Simulation summary

a polar o-phase (Pca21) ZrO$_{2}$ (100) film with 8 layers of metal ions and vacuum on both sides (polar axis along c, clean surfaces) was studied in r²SCAN+rVV10 (remark: not checked against measurements), where its interlayer spacing between cation layers 1 and 2 (numbered from the surface, averaged over both faces) equals 2.670 angstrom, its interlayer spacing between cation layers 2 and 3 (numbered from the surface, averaged over both faces) equals 2.658 angstrom, its interlayer spacing between cation layers 3 and 4 (numbered from the surface, averaged over both faces) equals 2.647 angstrom and its interlayer spacing between cation layers 4 and 5 (numbered from the surface, averaged over both faces) equals 2.644 angstrom.